Computed values

We ran DFT (r2SCAN) on Sb–Te–Se glass (40 at.% Sb, 8 at.% Te and 52 at.% Se) (remark: a learned potential made the glass) and found that its low-frequency dielectric constant is 29.4.
We ran DFT (r2SCAN) on amorphous Ga60Sn31In9 oxide (remark: a learned potential made the glass) and found that its low-frequency dielectric constant is 12.3.
When GeTeSeS glass (atomic ratio Ge:Te:Se:S = 25:25:25:25) is calculated with DFT (r2SCAN) (remark: a learned potential made the glass), the low-frequency dielectric constant is 12.1.
When amorphous In54Sn25Ga21 oxide is calculated with DFT (r2SCAN) (remark: a learned potential made the glass), the low-frequency dielectric constant is 14.2.
When silicon aluminum boron oxide glass (Al/(Si+Al+B) = 0.07, B/(Si+Al+B) = 0.05) is calculated with DFT (r2SCAN) (remark: a learned potential made the glass), the low-frequency dielectric constant is 3.80.
When zirconium titanium oxide glass (Zr0.67Ti0.33O2) is calculated with DFT (r2SCAN) (remark: a learned potential made the glass), the low-frequency dielectric constant is 25.4.
We ran DFT (r2SCAN) on Ag–Si–S glass (14 at.% Ag, 27 at.% Si and 59 at.% S) (remark: a learned potential made the glass) and found that its low-frequency dielectric constant is 8.20.
We ran DFT (r2SCAN) on SiAlBON glass (19 at.% Si, 14.4 at.% Al, 4.6 at.% B, 53.4 at.% O and 8.7 at.% N) (remark: a learned potential made the glass) and found that its low-frequency dielectric constant is 6.11.